Simulation summary

[PET-MAD-S 1.6 (machine-learned potential)] Cu2HfSe2S (P21/m): transverse speed of sound in a polycrystal = 1.969 km/s, elastic Debye temperature = 239.8 K